DFT results

## monoclinic NiGe2P3 [No. 8], in the unit cell of NiSi2P3
PBEsol+DMFT results
computed band gap: 0.00 eV